monoclinic PtPdGeSi (Pm, no. 6) | rSCAN | density of states within about 0.2 eV of the Fermi level 0.247 states/eV per atom